Simulation summary

1. (213̄1) twin boundary of hexagonal close-packed Zr: r²SCAN (remark: r2SCAN puts another bulk phase lower; may depend on the cell's size; the boundary is a wide layer) radius of the largest interstitial hole, to the nearest nucleus 2.26 Å